Calculated properties

Q: What does r2SCAN meta-GGA give for MgZnSn2P3Sb (P1) (remark: doubtful)?
A: The mean electron mass is 0.10 electron masses.

Task: estimate the DFT-LDA result for CaFe2Al3 (P4/mmm) (remark: doubtful: it relaxed to a cell whose proportions differ from the given one's by over 8%).
Answer: net moment 0.2 μB per atom

Q: What does r2SCAN meta-GGA give for tetragonal LaNiGe2Sn (I4mm) (on the lattice of LaPtGe2Sn)?
A: The density of states within about 0.2 eV of the Fermi level is 0.280 states/eV per atom.

Task: estimate the DFT (PBEsol) result for monoclinic CdAg2SiSeTe3 (Cm) (-3.6% biaxial strain in the (100) plane).
Answer: energy relative to the unstrained cell 16.56 meV/atom and mean in-plane stress, positive in tension -2.417 GPa

Q: What does HSE06 hybrid DFT give for monoclinic Pb4P2IBr (P2/m) (on the lattice of Ba4P2IBr)?
A: The calculated band gap is 0.3 eV.

Task: estimate the r2SCAN meta-GGA result for In6BiSbTe4 (C2/m).
Answer: lowest optical phonon at the zone centre (negative if imaginary) 31.28 cm⁻¹

Task: estimate the TASK result for Al4NP3 (Amm2).
Answer: mean electron mass 0.27 electron masses

Q: What does DFT (PBEsol) give for tetragonal NiLaSb2 (P4/nmm) (-0.5% biaxial strain in the (110) plane)?
A: The volume is 23 Å³ per atom.